First-principles data

Task: estimate the TASK result for an oxygen vacancy near the a-Al2O3/β-Ga2O3(-201) interface (site in the amorphous Al2O3 film, 2.6 Å off interface 2, CN = 3 (Al)) (remark: one site in one model; includes a wider rearrangement of the stack; not converged with the cell's size; a lower structure may be missing; the same calculation in HSE06 missed its lab check).
Answer: transition level above valence band of β-Ga2O3 (+2/0) 3.20 eV